Simulation summary

| Compound | Symmetry | System | Theory | Electron affinity [eV] |
|---|---|---|---|---|
| (1 0 0)-oriented orthorhombic MgZnF₄ surface | Cmmm, orthorhombic | d_slab = 6.7 Å | GGA-PBE | 4.79 |